First-principles data

At the RPBE level, the (112̄) Pd₁₃Ga₅ surface (space group C2/m, No. 12) shows a RPBE E_ads(O₂, molecular) of -0.32 eV.
According to r²SCAN, TaFeSi₂ (space group Pbam, No. 55) has a shear elastic modulus of 134 GPa and a Young's modulus of 327 GPa.
According to HSE06, Cu2CdGeTeSe3 (space group Cm) has a calculated energy gap of 0.79 eV.
According to r²SCAN+rVV10, tantalum iridium tetratelluride (space group Pmn2₁, No. 31) has a shear elastic modulus of 19 GPa and a Young's modulus of 50 GPa.
At the r²SCAN, from the Fermi surface level, La₂Ni₄ZnGe₃ (space group P4̄m2, No. 115) shows a mean intraband plasma frequency of 3.78 eV.
According to HSE06, ErAlGeO₅ (space group Pbam, No. 55) (remark: 4f levels left out) has a calculated min. direct gap of 5.93 eV and a calculated electronic band gap E_g with SOC included of 5.92 eV.
At the r²SCAN level, the (110) cadmium(II) chromate surface (space group I4₁/a, No. 88) (without spin polarization) shows a surface energy per unit area of 0.54 J m⁻².
According to r²SCAN, CaPtAl₆ (space group P4/mmm, No. 123) has a calculated density of 4.26 g/cm^3, a decomposition energy (negative if stable) of 25 meV per atom, a cohesive energy per atom of 4.19 eV atom⁻¹ and a density of states at the Fermi energy of 0.31 per eV per atom.